Simulation summary

We ran r²SCAN on HSE06 geometries on Tc at the Al position in w-aluminum nitride (charge +2, spin 1, about C3v symmetry, nucleus: N with 1 Tc at 1.94 Å and 3 Al at 1.96 Å, 1.94 Å from the atom with the most spin) (remark: in a test radical the isotropic part was over 25% off the all-electron value) and found that its a_iso(¹⁴N) is 1.80 MHz and its ¹⁴N dipolar HFCC A_dip (A∥ = A_iso + 2A_dip) is -1.74 MHz. When N at the O position paired with H at an interstitial site in quartz (silicon dioxide) (No. 154) (spin-polarized, total moment 1 μB at charge state -1 and 0 μB at charge state -2, not the lowest-energy structure but a metastable one at charge state -2) is calculated with HSE06 (remark: one charge is never the lowest (negative U); the pair isn't bound at some charges; such values missed their lab check), the Franck–Condon energy EFC in final charge state -1, from the ground-state geometry of initial charge state -2 is 2.37 eV. We ran PBEsol on r²SCAN geometries on the model's 16 O atoms bonded to four Al in the amorphous Al2O3 in a stack of non-crystalline Al2O3 confined between the (001) faces of two TaN electrodes (remark: atoms' shifts narrowly missed their lab check; one small model of the interface; the stack has a lower, rebuilt form; the shift's zero is unsure by a few tenths of an eV) and found that its mean initial-state ΔEB(O 1s) relative to the mean EB at 3–5.5 Å from the metal in amorphous Al2O3 is 0.29 eV, its minimum initial-state O 1s core-level shift relative to the mean line in amorphous Al2O3 3 to 5.5 Å from the metal is -0.64 eV and its highest oxygen 1s core-level binding-energy shift (initial state) from the average over the amorphous Al2O3 region 3 to 5.5 Å from the metal is 0.85 eV. When S at the O position paired with an O vacancy in β-gallia (No. 12) (O sites: CN = 3 to Ga, d_avg = 1.91 Å, and CN = 3 to Ga, d_avg = 1.87 Å, M = 1 μB (q = +1), 0 μB (q = 0), metastable at q = +1) is calculated with HSE06 (remark: one charge is never the lowest (negative U); from an extrapolated curve; such barriers missed their lab check, and real ones can be far lower), the classical electron-capture energy barrier from the crossing of the configuration-coordinate curves, initial charge +1 is 0.19 eV. When an F atom (bonded to C; accepting an H bond from O; one of 3 alike) of intact adsorbed hexafluorobutadiene on hydroxylated (-111) face of monoclinic-phase ZrO2 bearing 4.5 bridging OH groups per square nanometer (adsorbate coverage of 0.75 per nm²) is calculated with r²SCAN ΔSCF on r²SCAN+rVV10 geometries (remark: not checked against measurements; less sure, as electrons probably drifted into a level that the hole pulls down), the F 1s core-level shift vs. the mean of the 3 F atoms bonded to C in gas-phase C4F6 is -2.60 eV and the final-state relaxation contribution to the F 1s core-level binding-energy shift vs. gaseous C4F6 (F bonded to C, mean over 3 such atoms) is -1.64 eV. When dissolved Na in trigonal tungsten semicarbide (No. 162) (chemical potentials bounded by the elemental phases or spontaneous vacancy formation, competing compounds not considered) is calculated with PBEsol on r²SCAN geometries (remark: the same calculation in r2SCAN missed its lab check), the activation energy for W-vacancy-mediated diffusion at equilibrium under W-rich conditions, referenced to the most stable site is 5.14 eV and the activation energy for W-vacancy-mediated diffusion at equilibrium under C-rich conditions, referenced to the most stable site is 5.04 eV. When the gas-phase ligand exchange Hf(N(CH3)2)3Cp + Si2H6 → HfH(N(CH3)2)2Cp + CH3N(CH3)SiH2SiH3 is calculated with PBE0-D3(BJ)//ωB97X-D3(BJ) (remark: not checked against measurements; the saddle lies below the separated products), the activation enthalpy ΔH‡ at 298 K for the singlet pathway from isolated reactants is 24.8 kJ/mol. When Mg at the Al position paired with Cu at an interstitial site in α-aluminium oxide (No. 167) (q = +1, S = 1/2, approximately C1 symmetry) is calculated with r²SCAN on HSE06 geometries, the integrated spin density summed over all Al sites is 0.00 electrons, the integrated spin density summed over all Cu sites is 0.63 electrons, the integrated spin density summed over all Mg sites is 0.00 electrons and the integrated spin density summed over all O sites is 0.37 electrons. When Ni on Ga's site in wurtzite GaN (P63mc) (charge -1, 2 unpaired electrons, no free-carrier scattering, 1e20 defects/cm³) is calculated with PBEsol (partly with r²SCAN force constants) + T-matrix and Boltzmann transport (remark: the same calculation in r2SCAN missed its lab check on dopants that give free carriers; leaves out scattering by the defect's spin or reorientation; from a small supercell, whose images affect the defect strongly; sensitive to a small gap between the defect's levels), the ⟨τph-def⁻¹⟩ at 1 THz (mass difference only) is 0.0012 ns⁻¹, the ⟨τph-def⁻¹⟩ at 1.5 THz (mass difference only) is 0.0063 ns⁻¹, the ⟨τph-def⁻¹⟩ at 2 THz (mass difference only) is 0.021 ns⁻¹, the ⟨τph-def⁻¹⟩ at 3 THz (mass difference only) is 0.13 ns⁻¹, the ⟨τph-def⁻¹⟩ at 4 THz (mass difference only) is 0.70 ns⁻¹ and the ⟨τph-def⁻¹⟩ at 6 THz (mass difference only) is 3.9 ns⁻¹. When Al at the Ge position paired with Y at the Ge position in alpha-quartz germanium oxide (No. 152) (in the q = 0 charge state) is calculated with r2SCAN, the Bader charge of one O atom 4.0 Å from the defect center is -1.30 e and the Bader charge of one O atom 4.5 Å from the defect center is -1.26 e. We ran rev-vdW-DF2 on the reaction Ni(CH2CHCH2)* → Ni* + CH2CHCH2* on Si-terminated NiSi2(111) precovered with 7.8 Si per nm² (surface cell area 1.15 nm²) (remark: this method puts whole depositions too far uphill; the surface itself rearranges) and found that its reaction energy E_rxn, non-interacting separate adsorbates is -0.34 eV. When wurtzite Al0.67Sc0.33N co-doped with Hf on 8.33% of cation sites and C on 8.33% of anion sites (σ = 0, single SQS configuration, Al28Sc16Hf4C4N44) is calculated with PBEsol, the ε⊥(0) relative to c at fixed strain is 10.93 and the static dielectric constant along c at fixed strain is 18.17.